Ni4PdCo in P3m1, trigonal, (11-20) surface plane, 5.1-Å-thick slab
functional: r2SCAN
work function φ: 4.42 eV

SnPd5 in C2/m, monoclinic, (100) surface plane, 12.4-Å-thick slab
functional: PBEsol
work function φ: 4.72 eV

RuCaAsF in P4/nmm, tetragonal, (100) surface plane, 8.1-Å-thick slab
functional: HSE06
remark: doubtful
work function φ: 3.76 eV

In4Pd5Hf in P4/mmm, tetragonal, (110) surface plane, 7.0-Å-thick slab
functional: r2SCAN
work function φ: 4.41 eV

La3PSe2 in C2/m, monoclinic, (010) surface plane, 6.4-Å-thick slab
functional: r2SCAN+SOC
remark: doubtful
work function φ: 2.53 eV

CuRu4Nb3 in I4/mmm, tetragonal, (100) surface plane, 6.6-Å-thick slab
functional: HSE06
work function φ: 4.68 eV

GaRhRuTa in I-4m2, tetragonal, (100) surface plane, 4.1-Å-thick slab
functional: TM
work function φ: 4.53 eV

In5P4As in R-3m, (11-20) surface, 5.8 Å film
functional: r2SCAN
work function φ: 4.76 eV

NbSn2S6, neutral S vacancy (next to 1 Nb and 2 Sn) in a sheet, 27-atom cell
functional: r2SCAN
remark: doubtful
work function φ: 5.62 eV

In3CuSr in I4mm, tetragonal, (100) surface plane, 6.7-Å-thick slab
functional: r2SCAN
work function φ: 3.74 eV

CuHf2Si4 in Cmcm, orthorhombic, (001) surface plane, 3.6-Å-thick slab
functional: BEEF-vdW
work function φ: 4.66 eV

RhCu2Se4 in P2/m, monoclinic, (001) surface plane, 5.7-Å-thick slab
functional: HSE06
work function φ: 5.54 eV

ZnRhSr in P4/nmm, tetragonal, (100) surface plane, 4.5-Å-thick slab
functional: HSE03
work function φ: 2.85 eV

Nb3HfCN2 in Imm2, orthorhombic, (100) surface plane, 11.0-Å-thick slab
functional: LDA
work function φ: 3.25 eV

MoCoAs2 in P63/mmc, hexagonal, (10-10) surface plane, 11.8-Å-thick slab
functional: PBEsol
work function φ: 4.82 eV

MgAuSb, (110) film, about 11 Å thick (on the ordered crystal's own axes)
functional: HSE06
work function φ: 4.16 eV

Pd2ScY in Fm-3m, cubic, (110) surface plane, 9.5-Å-thick slab
functional: PBEsol
work function φ: 3.28 eV

Y5NiAu4 in P4/mmm, (101) surface, 3.4 Å film
functional: HISS
work function φ: 3.52 eV

MgLaZn2In in I-4m2, (100) surface, 8.8 Å film
functional: MS0
work function φ: 3.59 eV

Sc3CuAl2 in P4/mmm, (101) surface, 6.1 Å film
functional: HSE06
work function φ: 3.88 eV

InPtY2, (110)-cut slab, slab thickness of about 10 Å, indexed in the ordered cell, In atoms nearest the surface replaced with Al
functional: MVS
work function φ: 3.33 eV

Hf2CSi in P63/mmc, hexagonal, (11-20) surface plane, 8.1-Å-thick slab
functional: LDA
work function φ: 3.69 eV

NiAs-type CoS in P63/mmc, (10-10) surface, 11.4 Å film
functional: HSE06
work function φ: 5.20 eV
measured: CoS (P63/mmc): work function = 4.21 eV (powder, UPS)

Sn2Zn2Sr in P21/m, monoclinic, (100) surface plane, 9.4-Å-thick slab
functional: PBEsol
remark: doubtful
work function φ: 3.75 eV